Computed values

Compound & Symmetry & expt. & Method & Result \\
\hline
triclinic Mo10PbRe2S12Se4Th & P-1 & - & r2SCAN meta-GGA & density 7.12 g/cc; decomposition energy (negative if stable) 30 meV atom⁻¹; E_coh per atom 5.07 eV/atom \\
orthorhombic InS3Sm & Pnma & InS3Sm (orthorhombic, Pbam): density = 5.04 g/cm³ (X-ray density) & HSE06+D3 & density 5.86 g/cc; decomposition energy (negative if stable) 38 meV atom⁻¹ \\